Computed values

N1 Rh2 Zr2 (No. 164), (01-11) surface plane / r2SCAN meta-GGA / surface energy γ 1.34 J/m2